Simulation summary

formula	space group	case	method	avg. NN distance rNN [Å]	slab thickness between the outermost nuclei [Å]	minimum atomic pair distance r_min [Å]
PtSiTi	Pnma, No. 62	(010) slab, film 3.8 angstroms in thickness	PBEsol	2.494	2.441	2.465